DFT results

Within r2SCAN meta-GGA, a MgAg contact to InAlAs<sub>2</sub>(110) is found to have an interfacial energy of 0.22 J m-2.
Within r2SCAN meta-GGA, Os on β-Ga2O3(001) is found to have an interfacial energy of 2.94 J m-2.
Within r2SCAN meta-GGA, a Ta<sub>3</sub>Sn contact to 3C-SiC(110) is found to have an interfacial energy of 1.62 J m-2.
a WIr<sub>3</sub> contact to GaN(0001) was studied in r2SCAN meta-GGA, where its interfacial energy equals 1.80 J m-2.
Within r2SCAN meta-GGA, a TiPt<sub>3</sub> contact to AlGaAs<sub>2</sub>(110) is found to have an interfacial energy of 0.68 J m-2.
a Pt<sub>3</sub>Ga contact to AlN(0001) was studied in r2SCAN meta-GGA, where its interfacial energy equals 1.57 J m-2.
a Nb<sub>3</sub>Te contact to 4H-SiC(000-1) was studied in r2SCAN meta-GGA, where its interfacial energy equals 1.72 J m-2.
a TiC contact to SiGe(001) was studied in r2SCAN meta-GGA, where its interfacial energy equals 1.20 J m-2.
a WIr contact to ZnO(0001) was studied in r2SCAN meta-GGA, where its interfacial energy equals 2.36 J m-2.
VRh on AlN(0001) was studied in r2SCAN meta-GGA, where its interfacial energy equals 1.97 J m-2.
an Er<sub>3</sub>Si<sub>5</sub> contact to Si(111), with segregated C was studied in r2SCAN meta-GGA, where its interfacial energy equals 0.89 J m-2.
Within r2SCAN meta-GGA, a Ti<sub>2</sub>N contact to InGaP<sub>2</sub>(001) is found to have an interfacial energy of 0.46 J m-2.
an IrSi contact to In<sub>2</sub>AsP(001) was studied in r2SCAN meta-GGA, where its interfacial energy equals 1.15 J m-2.
ScIn3 on GaP(001) was studied in r2SCAN meta-GGA, where its interfacial energy equals 0.30 J m-2.
NiSi2 on Si(111), with segregated Ca was studied in r2SCAN meta-GGA, where its interfacial energy equals 0.53 J m-2.
a Ni<sub>2</sub>B contact to β-Ga<sub>2</sub>O<sub>3</sub>(001) was studied in r2SCAN meta-GGA, where its interfacial energy equals 1.95 J m-2.